| formula | space group | case | theory | remark | result |
|---|---|---|---|---|---|
| Cu3BS4 | I-42m | - | r²SCAN | - | density 4.37 g/cm³; energy above competing phases -18 meV/atom; cohesive energy 4.11 eV/atom; states at Fermi level 0.59 per eV per atom |
| SnHgCuAgTe₄ | I4̄, tetragonal | start: HSE06 | G₀W₀@HSE06 | - | least direct gap by G0W0 from HSE06 0.21 eV; excess of the least direct gap over the band gap by G0W0 from HSE06 0.00 eV |
| PtCa₃Sr | Pbcm, orthorhombic | (103) surface plane | r²SCAN | - | work function 2.79 eV |
| Ga₁₆Sr₈S₃₁ | P1, triclinic | - | HSE | - | theoretical least direct gap 2.80 eV |
| Ac₃P₂S | Immm, orthorhombic | - | GGA-PBEsol | - | density 7.35 g/cm³; energy above competing phases -6 meV/atom; states at Fermi level 0.28 per eV per atom |
| Zr3GeO8 | I-42m | (001) surface | r²SCAN | with the H2O split | adsorption energy of H2O on a metal or metalloid ion -1.27 eV; adsorption energy of H2O on a metal or metalloid ion less that of NH3 -0.09 eV |
| Nb₁₅OsIn₁₆O₄₈ | R3, rhombohedral | - | r2SCAN+rVV10 | - | density 5.54 g/cm³; energy above competing phases 130 meV/atom; cohesive energy 5.86 eV/atom; states at Fermi level 0.07 per eV per atom |
| Sc₁₅Sr₁₆SbO₄₀ | Cm, monoclinic | - | r²SCAN | - | net moment 0.00 μB per atom |